Simulation summary

[r2SCAN+rVV10] Zn2Pt2IrNiTa2 (No. 21), +0.8% isotropic strain within the (001) plane: density of states within about 0.2 eV of the Fermi level = 0.581 states/eV per atom, energy relative to the unstrained cell = 2.452 meV/atom, mean in-plane stress, positive in tension = 3.380 GPa